Computed values

Ga5P3Sb2 (No. 160) / DFT-HSE06 / calculated lowest direct bandgap 0.366 eV
wurtzite CdS (P63mc), +0.75% shear strain between [0001] and [1-100] / DFT-HSE06 / calculated lowest direct bandgap 1.990 eV; vs experiment: unstrained CdS (wurtzite, P63mc): band gap 2.45 eV